* NaAgS in I4/mmm: r2SCAN meta-GGA reciprocal of the direction-averaged inverse hole effective mass 1.104 m₀
* Hf₂ZrNbN₄ (hafnium zirconium niobium nitride) in No. 65, [001] axis strained uniaxially by -4.5%: DFT (PBEsol) atomic volume 11 Å3/atom